Computed values

r2SCAN gives rhombohedral ScY3Zn4 (R-3m) an unscreened free-carrier plasma energy ħω_p of 3.91 eV, an unscreened plasma energy (minimum over polarisation directions) of 3.82 eV, an energy of the lowest plasmon mode of 12.94 eV, a solar-weighted absorptance of an optically thick sample of 48 %, a daylight transmission at 10 nm thickness of 28 % and a hyperbolic bandwidth of 0.00 eV.
r2SCAN predicts that Mn2Fe2NiIrAl2 (P-4m2) has a Mn 3d projected DOS at the Fermi level (states/eV per Mn atom) of 0.48, a Fe 3d projected DOS at the Fermi level (states/eV per Fe atom) of 1.09, a Ni 3d projected DOS at the Fermi level (states/eV per Ni atom) of 0.33, an Ir 5d projected DOS at the Fermi level (states/eV per Ir atom) of 0.48 and an Al 3p projected DOS at the Fermi level (states/eV per Al atom) of 0.23.
r2SCAN predicts that KCuPaS3 (Cmcm) has an average electron effective mass of 5.90 m_e.
r2SCAN gives tetragonal Cr4V5W (P4/mmm) an elastic tensor component C11 of 292 GPa, an elastic tensor component C12 of 63.4 GPa, an elastic tensor component C13 of 84.9 GPa, an elastic tensor component C33 of 288 GPa, an elastic tensor component C44 of 43.9 GPa and an elastic tensor component C66 of 51.2 GPa.
r²SCAN+rVV10 predicts that monoclinic CrPd2Se6 (C2/m) has a logarithmic volume derivative of the magnetic moment of 0.34 and a K of 45.8 GPa.
r2SCAN predicts that Pd2Cu3Au3 (Immm) has a color coordinate L* of 83, a colour parameter a* of 0.00, a b* value of 7 and a C* value in CIELAB color space of 7.
r2SCAN gives rhombohedral B2HfO6Sr (R-3) a bulk modulus of 112 GPa.
r2SCAN predicts that tetragonal AgGe3Pt4Sr2 (P-4m2) has a volume of 20.1 Å3/atom.